Computed values

1. Ta5Ga2N (I4/mmm): r2SCAN energy of formation -0.4 eV/atom
2. junction between PbTiO3 and NaSb0.5Ta0.5O3, (001) orientation, at the in-plane lattice constant of SrTiO3: a dielectric-dependent hybrid + spin-orbit coupling hole barrier from the first layer into the second 1.76 eV, calculated first layer's gap 2.41 eV, calculated second layer's gap 5.29 eV
3. film of trigonal MgCl2 (0001) on tetragonal AuI (001): r2SCAN+rVV10 work of separation 0.171 J/m², shortest distance across 3.74 Å, interface dipole 0.00794 eV
4. In3SnO6 (R3, no. 146): r2SCAN strain at the best simple match to SrTiO3(111) that keeps its symmetry 0.6 %